r²SCAN+rVV10 run on hydroxylated (0001) surface of wurtzite ZnO with 5.6 bridging OH groups per nm², bis(ethylcyclopentadienyl)ruthenium adsorbed, simulation cell cross-section 1.08 nm² (remark: the polar slab has an unscreened field) finished: supercell dipole moment change due to adsorption, positive when the positive end points to the vacuum = 0.00 e Å, zero-point vibrational energy correction to E_ads = 0.01 eV, adsorption entropy ΔS_ads at 250 °C and 1 bar, harmonic approximation = -187 J/(mol K)
r²SCAN+rVV10 run on OH-covered wurtzite CoO(0001) (5.7 bridging OH/nm²) as a model for the native oxide on Co, (cyclopentadienyl)tris(dimethylamido)hafnium adsorbed, simulation cell cross-section 1.40 nm² (remark: includes a rearrangement of the surface) finished: supercell dipole moment change due to adsorption, positive when the positive end points to the vacuum = 0.22 e Å, zero-point vibrational energy correction to E_ads = 0.15 eV, adsorption entropy ΔS_ads at 250 °C and 1 bar, harmonic approximation = -297 J/(mol K)
r²SCAN+rVV10 run on hydroxylated monoclinic ZrO2(-111), with 4.5 bridging OH per nm², carrying the product of O-H* + Ru(EtCp)(dmpd) → O-Ru(EtCp)* + Hdmpd, H2 adsorbed, 1.33 nm² cell (remark: includes a rearrangement of the surface) finished: supercell dipole moment change due to adsorption, positive when the positive end points to the vacuum = -0.11 e Å, zero-point vibrational energy correction to E_ads = 0.10 eV, adsorption entropy ΔS_ads at 250 °C and 1 bar, harmonic approximation = -99 J/(mol K)
r²SCAN+rVV10 run on Co(0001), with a full layer of H in fcc hollows, bis(ethylcyclopentadienyl)ruthenium adsorbed, 0.84 nm² cell (remark: crowded by its periodic images) finished: supercell dipole moment change due to adsorption, positive when the positive end points to the vacuum = 0.20 e Å, adsorbate-induced work function shift = -0.42 eV, zero-point vibrational energy correction to E_ads = -0.01 eV, adsorption entropy ΔS_ads at 250 °C and 1 bar, harmonic approximation = -175 J/(mol K)
r²SCAN+rVV10 run on W(110) with a (2×1) array of threefold-coordinated O adatoms at a coverage of 0.5 ML, tricarbonyl(trimethylenemethane)ruthenium adsorbed, simulation cell cross-section 1.13 nm² (remark: a bond of the adsorbed molecule is much longer than in the gas; a lower, reacted state exists) finished: supercell dipole moment change due to adsorption, positive when the positive end points to the vacuum = 0.19 e Å, adsorbate-induced work function shift = -0.33 eV, zero-point vibrational energy correction to E_ads = -0.02 eV, adsorption entropy ΔS_ads at 250 °C and 1 bar, harmonic approximation = -221 J/(mol K)
r²SCAN+rVV10 run on amorphous SiO₂ film surface with an areal OH density of 4.1/nm², Co(CO)3(NO) adsorbed, simulation cell cross-section 1.45 nm² (remark: one patch of a glass that a learned potential made; the slab has a lower form) finished: supercell dipole moment change due to adsorption, positive when the positive end points to the vacuum = -0.09 e Å, zero-point vibrational energy correction to E_ads = 0.03 eV, adsorption entropy ΔS_ads at 250 °C and 1 bar, harmonic approximation = -183 J/(mol K)
r²SCAN+rVV10 run on Ge(100)-(2×1), with one H on each dimer atom, RuO4 adsorbed, 1.28 nm² cell (remark: an electron probably moves on adsorption) finished: supercell dipole moment change due to adsorption, positive when the positive end points to the vacuum = -0.36 e Å, zero-point vibrational energy correction to E_ads = -0.01 eV, adsorption entropy ΔS_ads at 250 °C and 1 bar, harmonic approximation = -138 J/(mol K)
r²SCAN+rVV10 run on β-Si3N4(0001) with 6.0 OH and 6.0 NH per nm², carrying the product of O-H* + Mo(NMe2)4 → O-Mo(NMe2)3* + HNMe2, H2 adsorbed, simulation cell cross-section 1.50 nm² (remark: a bond of the adsorbed molecule is much longer than in the gas; the precursor's own reaction is doubtful; the slab has a lower form) finished: supercell dipole moment change due to adsorption, positive when the positive end points to the vacuum = 0.09 e Å, zero-point vibrational energy correction to E_ads = 0.19 eV, adsorption entropy ΔS_ads at 250 °C and 1 bar, harmonic approximation = -133 J/(mol K)
r²SCAN+rVV10 run on clean (001) surface of C54-TiSi₂, H2O adsorbed on a full inhibitor layer of pyridine (bound by pyridine → C5H4N* + H*; 3.8 per nm²), simulation cell cross-section 1.57 nm² (remark: the slab has a lower form) finished: supercell dipole moment change due to adsorption, positive when the positive end points to the vacuum = 0.04 e Å, adsorbate-induced work function shift = -0.05 eV, zero-point vibrational energy correction to E_ads = 0.09 eV, adsorption entropy ΔS_ads at 250 °C and 1 bar, harmonic approximation = -149 J/(mol K)
r²SCAN+rVV10 run on Si0.5Ge0.5(100)-(2×1), with one H on each dimer atom, tetrakis(ethylmethylamido)hafnium adsorbed, 1.22 nm² cell (remark: crowded by its periodic images; one random arrangement of the alloy) finished: supercell dipole moment change due to adsorption, positive when the positive end points to the vacuum = 0.16 e Å, zero-point vibrational energy correction to E_ads = 0.01 eV, adsorption entropy ΔS_ads at 250 °C and 1 bar, harmonic approximation = -222 J/(mol K)
r²SCAN+rVV10 run on amorphous InGaZnO₄ film surface with an areal OH density of 6.9/nm², MoF6 adsorbed, simulation cell cross-section 1.16 nm² (remark: a lower, reacted state exists; includes a rearrangement of the surface; one patch of a glass that a learned potential made; the slab has a lower form) finished: supercell dipole moment change due to adsorption, positive when the positive end points to the vacuum = -0.74 e Å, zero-point vibrational energy correction to E_ads = 0.06 eV, adsorption entropy ΔS_ads at 250 °C and 1 bar, harmonic approximation = -189 J/(mol K)
r²SCAN+rVV10 run on amorphous HfO2 with 6.7 F per nm², MoCl5 adsorbed, 1.19 nm² cell (remark: one patch of a glass that a learned potential made; the slab has a lower form) finished: supercell dipole moment change due to adsorption, positive when the positive end points to the vacuum = 0.28 e Å, zero-point vibrational energy correction to E_ads = 0.03 eV, adsorption entropy ΔS_ads at 250 °C and 1 bar, harmonic approximation = -190 J/(mol K)